| crystal | symmetry | case | method | remark | isotropic ¹³C hyperfine coupling a [MHz] | axial ¹³C hyperfine coupling b (A∥ = a + 2b) [MHz] |
|---|---|---|---|---|---|---|
| 3C-silicon carbide | F-43m, no. 216 | substitutional platinum impurity at the silicon site, 3C polytype, charge +1, spin 1/2, about C1 symmetry, nucleus: C with 3 Si at 1.86 to 1.91 Å and 1 Pt at 2.02 Å, 2.02 Å from the atom with the most spin | r2SCAN on HSE06 geometries | in a test radical the isotropic part was over 25% off the all-electron value | 18.7 | 11.9 |